At the PBEsol ΔSCF on r²SCAN+rVV10 geometries level, an O atom (in C2H4O; bonded to C, and to Si of the surface) of reacted MeCHO (inserted into a surface Si-O bond) on dried amorphous SiO2, with strained, exposed Si and 1.4 free OH per nm² (coverage 0.69 per nm²) (remark: its lab check passed, but had no case like this; one small patch, and a learned potential made the glass; the surface is metastable, as it has a lower form; other products may be lower) shows a BE(O 1s) relative to E_vac of the surface prior to adsorption (single-line experimental calibration) of 538.02 eV and an O 1s CLS relative to the substrate component of -0.16 eV.